compound; case; theory; remark; result
otherwise H-covered Si(001)-(2×1) with SB steps (rebonded); "reaction PH3(g) → PH2* + H* (dissociative adsorption; PH2 goes to the Si atom and H to the Ge atom) at two neighbouring rebonded atoms at a step's foot (bare Si and bare Ge), periodic surface cell, 4.73 nm²"; transition-state theory on HSE06-D3(BJ)//r2SCAN+rVV10; r2SCAN+rVV10 missed its lab check on barriers; "log10 of the rate constant of crossing the barrier in s⁻¹ (from the adsorbed state, 400 °C) 11.3; log10 of the rate constant of crossing the barrier in s⁻¹ (from the adsorbed state, 600 °C) 11.5; log10 of the rate constant of crossing the barrier in s⁻¹ (from the adsorbed state, 800 °C) 11.7; log10 of the rate constant of crossing the barrier in s⁻¹ (from the adsorbed state, 1000 °C) 11.8"
(111) surface of silicon with every outermost atom terminated by a single hydrogen atom; etch step (*Si)SiH2Cl + HF(g) + H2O(g) → *SiH + H2O(g) + SiH2ClF(g) (HF breaking the last Si-Si back bond, with H2O as the proton's relay), supercell cross-section 1.15 nm²; transition-state theory on HSE06-D3(BJ)//r2SCAN+rVV10 with a ωB97M-V cluster correction; r2SCAN+rVV10 missed its lab check on barriers; "log10 of the rate constant of crossing the barrier in s⁻¹ (from the adsorbed state, 25 °C) -7.9; log10 of the rate constant of crossing the barrier in s⁻¹ (from the adsorbed state, 250 °C) -0.2; log10 of the rate constant of crossing the barrier in s⁻¹ (from the adsorbed state, 600 °C) 3.8"
hydroxylated (101) surface of α-cristobalite SiO2, 4.9 OH nm⁻², all single silanols; "reaction O-AlMeCl* + H2O + H2O → O-AlCl(OH)* + CH4 + H2O (co-reactant's ligand exchange; following O-H* + AlMe2Cl → O-AlMeCl* + CH4; the grafted Al is bonded to one O and one OH of the surface), periodic surface cell, 1.63 nm²"; transition-state theory on rev-vdW-DF2//r2SCAN+rVV10; r2SCAN+rVV10 missed its lab check on barriers; "log10 of the rate constant of crossing the barrier in s⁻¹ (from the adsorbed state, 100 °C) -0.2; log10 of the rate constant of crossing the barrier in s⁻¹ (from the adsorbed state, 200 °C) 2.4; log10 of the rate constant of crossing the barrier in s⁻¹ (from the adsorbed state, 300 °C) 4.0; log10 of the rate constant of crossing the barrier in s⁻¹ (from the adsorbed state, 400 °C) 5.2"
clean (0001) face of beta-Si3N4; "etch step *NH + HBr(g) → Br (on 1 Si) + *NH-H (HBr splitting its H-Br bond; once the site has reacted with 1 HBr), supercell cross-section 1.50 nm²"; transition-state theory on rev-vdW-DF2//r2SCAN+rVV10; "not checked against measurements; the surface is metastable, as it has a lower form"; "log10 of the rate constant of crossing the barrier in s⁻¹ (from the adsorbed state, 25 °C) 11.2; log10 of the rate constant of crossing the barrier in s⁻¹ (from the adsorbed state, 250 °C) 12.0"
AlN(0001):H; reaction GaCH3(g) + H* → GaH(CH3)* (insertion in a surface bond) at a surface Al atom, H-covered to 0.75 monolayer, 1.00 nm² periodic surface cell; transition-state theory on r2SCAN+rVV10; "not checked against measurements; the saddle may be that of another motion"; "log10 of the rate constant of crossing the barrier in s⁻¹ (from the adsorbed state, 1100 °C) 7.6; log10 of the rate constant of crossing the barrier in s⁻¹ (from the adsorbed state, 1350 °C) 8.4; log10 of the rate constant of crossing the barrier in s⁻¹ (from the adsorbed state, 1600 °C) 9.0"